Calculated properties

Cd2S3Zn in Cmc21 was studied in r2SCAN (remark: doubtful: it includes the strain energy of another functional's geometry), where its energy of mixing from ZnS and CdS in the P63mc structure equals 3.445 meV/atom.
Within LDA, Cd5S6Zn in P31m is found to have an energy of mixing from ZnS and CdS in the P63mc structure of 5.617 meV/atom.